First-principles data

As2Se3 (#12), vanadium incorporated on the arsenic sublattice, on the 4i site with 6 Se neighbours at a mean 2.68 Å / r²SCAN+rVV10 / r_min(V–Se), charge state q = +1: 2.46 Å / displacement of V from the lattice site in charge state +1: 0.08 Å / r_min(V–Se), charge state q = 0: 2.58 Å / displacement of V from the lattice site in charge state 0: 0.14 Å / r_min(V–Se), charge state q = -1: 2.61 Å / displacement of V from the lattice site in charge state -1: 0.15 Å